LAK with a full core hole on r²SCAN geometries predicts that an O atom (of a hydroxyl; neighbours In at 2.23 Å (which has 5 O), In at 2.26 Å (6 O), In at 2.31 Å (5 O); H at 0.995 Å; 1.0 Å from the defect) at interstitial H (charge +1; as a hydroxyl; nearest metals In at 2.6 Å, In at 2.6 Å, In at 2.7 Å, Ga at 2.8 Å and In at 3.0 Å) in a-In–Ga–Zn–O with cation ratio In:Ga:Zn = 4:2:3 (remark: such values missed their lab check; a learned potential made the glass) has an E_onset(with defect) − E_onset(without defect) for the same atom's O K-edge absorption of 2.12 eV and an O K-edge XAS centroid shift vs. the same atom in the defect-free structure of 0.91 eV.
r²SCAN with half a core hole predicts that an O atom (neighbours In at 2.13 Å (which has 5 O), In at 2.15 Å (6 O), In at 2.51 Å (6 O), In at 2.54 Å (6 O); 1.97 Å from the defect) at an O vacancy (charge +2; the missing O was bonded to 4 In; nearest metals In at 2.0 Å, In at 2.4 Å, In at 2.5 Å, In at 2.7 Å and In at 3.2 Å) in non-crystalline In2O3 (remark: such values missed their lab check; a learned potential made the glass; includes a lasting rearrangement of the glass) has an E_onset(with defect) − E_onset(without defect) for the same atom's O K-edge absorption of -0.05 eV and an O K-edge XAS centroid shift vs. the same atom in the defect-free structure of -0.71 eV.
LAK with a full core hole on r²SCAN geometries gives an O atom (neighbours Zn at 1.96 Å (which has 4 O), Zn at 2.03 Å (4 O), In at 2.19 Å (6 O), In at 2.23 Å (6 O); 2.58 Å from the defect) at an O vacancy (charge +2; the missing O was bonded to 1 Ga and 2 Zn; nearest metals Zn at 2.2 Å, Ga at 2.5 Å, Zn at 2.8 Å, Ga at 3.1 Å and Ga at 3.5 Å) in non-crystalline InGaZnO4 (remark: such values missed their lab check; a learned potential made the glass) an E_onset(with defect) − E_onset(without defect) for the same atom's O K-edge absorption of 0.18 eV and an O K-edge XAS centroid shift vs. the same atom in the defect-free structure of -0.33 eV.
r²SCAN with half a core hole predicts that an O atom (of a hydroxyl; neighbours Ga at 1.87 Å (which has 4 O), Zn at 1.93 Å (4 O); H at 1.012 Å; 1.01 Å from the defect) at interstitial H (charge +1; as a hydroxyl; nearest metals Zn at 2.3 Å, Ga at 2.4 Å, Ga at 2.7 Å, Zn at 2.9 Å and Zn at 3.1 Å) in amorphous In-Ga-Zn oxide (In:Ga:Zn = 1:1:2) (remark: such values missed their lab check; a learned potential made the glass; includes a lasting rearrangement of the glass) has an E_onset(with defect) − E_onset(without defect) for the same atom's O K-edge absorption of 1.94 eV and an O K-edge XAS centroid shift vs. the same atom in the defect-free structure of 1.60 eV.
LAK with a full core hole on r²SCAN geometries gives an O atom (neighbours In at 2.11 Å (which has 5 O), In at 2.14 Å (6 O), In at 2.18 Å (6 O), In at 2.31 Å (4 O); 2.59 Å from the defect) at an O vacancy (charge 0; the missing O was bonded to 4 In; nearest metals In at 1.9 Å, In at 2.0 Å, In at 2.6 Å, In at 2.6 Å and In at 3.6 Å) in a-In–Ga–Zn–O with cation ratio In:Ga:Zn = 3:1:1 (remark: such values missed their lab check; a learned potential made the glass) an E_onset(with defect) − E_onset(without defect) for the same atom's O K-edge absorption of -0.12 eV and an O K-edge XAS centroid shift vs. the same atom in the defect-free structure of 0.09 eV.
LAK with a full core hole on r²SCAN geometries gives an O atom (neighbours Zn at 1.90 Å (which has 3 O), Zn at 1.96 Å (4 O), Zn at 1.97 Å (4 O), Zn at 2.00 Å (4 O); 2.68 Å from the defect) at an O vacancy (charge +2; the missing O was bonded to 1 In and 2 Zn; nearest metals In at 2.1 Å, Zn at 2.3 Å, Zn at 3.0 Å, Ga at 3.3 Å and Zn at 3.4 Å) in a-In–Ga–Zn–O with cation ratio In:Ga:Zn = 1:3:6 (remark: such values missed their lab check; a learned potential made the glass) an E_onset(with defect) − E_onset(without defect) for the same atom's O K-edge absorption of -0.15 eV and an O K-edge XAS centroid shift vs. the same atom in the defect-free structure of -0.20 eV.
LAK with a full core hole on r²SCAN geometries predicts that an O atom (of a hydroxyl; neighbours In at 2.09 Å (which has 6 O), In at 2.15 Å (6 O); H at 1.002 Å; 1.0 Å from the defect) at interstitial H (charge +1; as a hydroxyl; nearest metals In at 2.5 Å, In at 2.5 Å, In at 3.0 Å, In at 3.0 Å and In at 3.0 Å) in a-In–Ga–Zn–O with cation ratio In:Ga:Zn = 5:1:3 (remark: such values missed their lab check; a learned potential made the glass) has an E_onset(with defect) − E_onset(without defect) for the same atom's O K-edge absorption of 1.80 eV and an O K-edge XAS centroid shift vs. the same atom in the defect-free structure of 1.29 eV.
LAK with a full core hole on r²SCAN geometries gives an O atom (of a hydroxyl; neighbours Zn at 2.06 Å (which has 4 O), Zn at 2.11 Å (4 O), In at 2.25 Å (6 O); H at 1.001 Å; 1.0 Å from the defect) at interstitial H (charge +1; as a hydroxyl; nearest metals Zn at 2.4 Å, Zn at 2.5 Å, In at 2.5 Å, Zn at 2.5 Å and Ga at 2.6 Å) in amorphous In-Ga-Zn oxide (In:Ga:Zn = 5:1:6) (remark: such values missed their lab check; a learned potential made the glass) an E_onset(with defect) − E_onset(without defect) for the same atom's O K-edge absorption of 2.15 eV and an O K-edge XAS centroid shift vs. the same atom in the defect-free structure of 0.91 eV.
r²SCAN with a full core hole predicts that an O atom (of a hydroxyl; neighbours Zn at 2.02 Å (which has 4 O), In at 2.25 Å (5 O), In at 2.40 Å (5 O); H at 0.992 Å; 0.99 Å from the defect) at interstitial H (charge +1; as a hydroxyl; nearest metals Zn at 2.5 Å, In at 2.6 Å, Ga at 2.6 Å, In at 2.7 Å and In at 3.0 Å) in a-In–Ga–Zn–O with cation ratio In:Ga:Zn = 4:1:1 (remark: such values missed their lab check; a learned potential made the glass) has an E_onset(with defect) − E_onset(without defect) for the same atom's O K-edge absorption of 2.01 eV and an O K-edge XAS centroid shift vs. the same atom in the defect-free structure of 1.09 eV.
LAK with a full core hole on r²SCAN geometries gives an O atom (neighbours Ga at 1.87 Å (which has 4 O), Ga at 1.90 Å (4 O), Ga at 1.92 Å (4 O); 2.81 Å from the defect) at an O vacancy (charge 0; the missing O was bonded to 3 Ga; nearest metals Ga at 1.5 Å, Ga at 1.6 Å, Ga at 2.2 Å, Ga at 3.4 Å and Ga at 3.5 Å) in amorphous Ga2O3 (remark: such values missed their lab check; a learned potential made the glass) an E_onset(with defect) − E_onset(without defect) for the same atom's O K-edge absorption of 0.14 eV and an O K-edge XAS centroid shift vs. the same atom in the defect-free structure of -0.01 eV.
LAK with a full core hole on r²SCAN geometries gives an O atom (neighbours In at 2.11 Å (which has 4 O), In at 2.19 Å (6 O), In at 2.27 Å (6 O), In at 2.45 Å (5 O); 2.59 Å from the defect) at an O vacancy (charge +2; the missing O was bonded to 3 In; nearest metals In at 2.3 Å, In at 2.5 Å, In at 2.6 Å, In at 2.6 Å and Ga at 3.5 Å) in non-crystalline In-Ga oxide of metal composition In:Ga = 3:1 (remark: such values missed their lab check; a learned potential made the glass) an E_onset(with defect) − E_onset(without defect) for the same atom's O K-edge absorption of -0.78 eV and an O K-edge XAS centroid shift vs. the same atom in the defect-free structure of -0.36 eV.
LAK with a full core hole on r²SCAN geometries predicts that an O atom (of a hydroxyl; neighbours In at 2.26 Å (which has 6 O), In at 2.28 Å (5 O), In at 2.33 Å (6 O); H at 0.980 Å; 0.98 Å from the defect) at interstitial H (charge +1; as a hydroxyl; nearest metals In at 2.7 Å, In at 2.7 Å, Ga at 2.8 Å, In at 2.8 Å and In at 2.9 Å) in amorphous In-Ga oxide (In:Ga = 1:1) (remark: such values missed their lab check; a learned potential made the glass; includes a lasting rearrangement of the glass) has an E_onset(with defect) − E_onset(without defect) for the same atom's O K-edge absorption of 2.15 eV and an O K-edge XAS centroid shift vs. the same atom in the defect-free structure of 0.71 eV.